According to DFT (r2SCAN), neutral P on the As site in In4N2PAs [No. 121] (32-site supercell, all Δμ = 0 relative to the elemental phases) has an energy of formation of -0.17 eV.

According to PET-MAD-S 1.6 (machine-learned potential), a neutral vacancy on the Ba sublattice in BaSrAl2As2 [No. 6] (24-site supercell, all Δμ = 0 relative to the elemental phases) has an energy of formation of 2.71 eV.

At the MACE-MPA-0 (machine-learned potential) level, neutral Al on the As site (site 2 of 2) in Al5P3As2 [No. 160] (30-site supercell, all Δμ = 0 relative to the elemental phases) shows an energy of formation of 2.69 eV.

At the DFT-PBEsol level, neutral Ga on the Sc site in ScGaAl2O6 [No. 146] (40-site supercell, all Δμ = 0 relative to the elemental phases) shows an energy of formation of 3.97 eV.

At the DFT-PBEsol level, a neutral vacancy on the Ge sublattice (site 1 of 2) in GeSi4 [No. 160] (30-atom cell, Si-rich growth conditions) shows an energy of formation of 3.35 eV.

According to PBE+D3(BJ), a neutral vacancy on the S sublattice (site 1 of 2) in 4H-zinc sulfide [No. 186] (32-atom cell, Zn-rich growth conditions) (remark: doubtful: it includes the strain energy of another functional's geometry) has an energy of formation of 2.00 eV.

At the PBEsol+D3 level, a neutral vacancy on the N sublattice (site 4 of 4) in MgZnSi2N4 [No. 7] (32-site supercell, all Δμ = 0 relative to the elemental phases) (remark: doubtful: it includes the strain energy of another functional's geometry) shows an energy of formation of 5.40 eV.

According to rev-vdW-DF2, a neutral Cu interstitial in KBiS2 [R-3m] (28-atom cell, from the pure elements) (remark: doubtful: it includes the strain energy of another functional's geometry) has an energy of formation of 1.76 eV.